DFT results

orthorhombic PdNi₃B₂ in Fmm2, orthorhombic, +1% uniaxial deformation along [100] | BEEF-vdW | volume per atom 10 A^3/atom
monoclinic KAgCl₃ in C2/c, monoclinic | vdW-DF-C09 (remark: doubtful: it relaxed to a cell whose proportions differ from the given one's by over 8%) | energy relative to the R3̄c phase 49.23 meV per atom
tetragonal triniobium aluminide (Nb₃Al) in P4/mmm, tetragonal, +3% [110]/[001] shear strain | r²SCAN | electronic density of states near the Fermi level (within about 0.2 eV) 0.625 states/eV per atom | elastic strain energy 2.392 meV per atom | σ_shear 1.531 GPa
trigonal BaMoWO₆ in P3̄1m, trigonal | MVS (remark: doubtful: a missing or small moment may come from starting with too little spin, or none) | net magnetization 0.1 Bohr magnetons per atom